Calculated properties

formula & space group & system & functional & remark & result \\
\hline
Au2Ag8InSb & C2/m & at 10 GPa & r2SCAN & doubtful & density of states within about 0.4 eV of the Fermi energy 0.222 states/eV per atom \\
tetragonal IrPt10Rh & No. 139 & under an applied pressure of 4.5 GPa & LDA (VWN) & - & density of states within about 0.4 eV of the Fermi energy 1.456 states/eV per atom \\
CrNi4 & I4/m & - & TM & - & density of states within about 0.4 eV of the Fermi energy 1.356 states/eV per atom \\
Zn2Ga2Sn2Sb5P & C2 & - & PBEsol & - & density of states within about 0.4 eV of the Fermi energy 0.127 states/eV per atom \\
triclinic C4Ge2Pb5Sn & No. 1 & - & BEEF-vdW & - & density of states within about 0.4 eV of the Fermi energy 0.218 states/eV per atom; Pb3C2Ge–Sn3C2Ge mixing energy (Imm2 endmembers as reference) 2.110 meV/atom \\
tetragonal Ir5Ni & No. 123 & - & r2SCAN & - & density of states within about 0.4 eV of the Fermi energy 1.006 states/eV per atom \\
monoclinic C3S2SeY6 & No. 12 & - & vdW-DF3-opt1 & - & density of states within about 0.4 eV of the Fermi energy 0.169 states/eV per atom; Y2CS–Y2CSe mixing energy (R-3m endmembers as reference) 5.235 meV/atom \\
hexagonal Ta3Te4 & No. 176 & - & r2SCAN+SOC & - & density of states within about 0.4 eV of the Fermi energy 0.372 states/eV per atom \\
LaAgPt2In2 & Cccm & - & PBEsol & - & density of states within about 0.4 eV of the Fermi energy 0.616 states/eV per atom; VRH shear modulus G 45.71 GPa; E_VRH 121.5 GPa; ν (Hill average) 0.329; longitudinal sound speed in the polycrystalline material 3.942 km/s; speed of sound (shear waves, polycrystal) 1.992 km/s \\
monoclinic FePt4 & No. 12 & - & HSE06 & - & density of states within about 0.4 eV of the Fermi energy 0.625 states/eV per atom; near-E_F spin polarization -40.37 %; maximum site-projected spin moment 3.524 Bohr magnetons \\
monoclinic C2MoN4Nb4W & No. 8 & - & r2SCAN+SOC & - & density of states within about 0.4 eV of the Fermi energy 0.177 states/eV per atom; Nb2WCN2–Nb2MoCN2 mixing energy (Amm2 endmembers as reference) -0.737 meV/atom \\
monoclinic HgPb2Sn3Te6 & No. 12 & - & BEEF-vdW & - & density of states within about 0.4 eV of the Fermi energy 0.317 states/eV per atom \\
rhombohedral Cr3MoTi2 & No. 166 & - & HSEsol & - & density of states within about 0.4 eV of the Fermi energy 0.422 states/eV per atom; maximum zone-centre phonon frequency ω_max of the modelled cell 412.8 1/cm; TiCr2–TiMo2 mixing energy (Fd-3m endmembers as reference) 30.67 meV/atom \\
orthorhombic CIrNPtSr2 & No. 22 & - & MS-B86bl & - & density of states within about 0.4 eV of the Fermi energy 0.320 states/eV per atom \\
orthorhombic HfO8TiW2 & No. 44 & - & PBEsol & - & density of states within about 0.4 eV of the Fermi energy 0.432 states/eV per atom; VRH shear modulus G 95.27 GPa; E_VRH 253.7 GPa; ν (Hill average) 0.332; longitudinal sound speed in the polycrystalline material 6.538 km/s; speed of sound (shear waves, polycrystal) 3.281 km/s \\
TaNb3Cr8 & P-4m2 & - & PBEsol & - & density of states within about 0.4 eV of the Fermi energy 1.110 states/eV per atom; VRH shear modulus G 71.42 GPa; E_VRH 195.7 GPa; maximum zone-centre phonon frequency ω_max of the modelled cell 417.6 1/cm; TaCr2–NbCr2 mixing energy (Fd-3m endmembers as reference) -0.232 meV/atom; ν (Hill average) 0.370 \\
rhombohedral Ga (gallium) & No. 166 & under an applied pressure of 2 GPa & r2SCAN & - & density of states within about 0.4 eV of the Fermi energy 0.207 states/eV per atom \\
orthorhombic MoNbS2Se2 & No. 38 & - & BEEF-vdW & - & density of states within about 0.4 eV of the Fermi energy 0.517 states/eV per atom \\
orthorhombic Au3Nb2 & No. 69 & - & PBEsol & - & density of states within about 0.4 eV of the Fermi energy 0.723 states/eV per atom \\
orthorhombic AgIn2NiSb2 & No. 22 & - & r2SCAN & - & density of states within about 0.4 eV of the Fermi energy 0.454 states/eV per atom; maximum zone-centre phonon frequency ω_max of the modelled cell 156.9 1/cm \\
CrNiP & P-62m & - & rMS-RPBEl & - & density of states within about 0.4 eV of the Fermi energy 0.510 states/eV per atom; near-E_F spin polarization 35.66 %; maximum site-projected spin moment 2.950 Bohr magnetons \\
Sc6As3TeSe2 & C2/m & - & PBEsol & - & density of states within about 0.4 eV of the Fermi energy 0.425 states/eV per atom \\
hexagonal Hf2N6NbV3 & No. 187 & in the unit cell of Hf2Ta3NbN6 & r2SCAN & - & density of states within about 0.4 eV of the Fermi energy 0.440 states/eV per atom \\
monoclinic CGeSi6Sn4 & No. 5 & biaxially strained by +2.4% in the (001) plane & r2SCAN & - & density of states within about 0.4 eV of the Fermi energy 0.114 states/eV per atom; energy relative to the unstrained structure 10.40 meV/atom; average in-plane stress (tensile positive) 2.962 GPa \\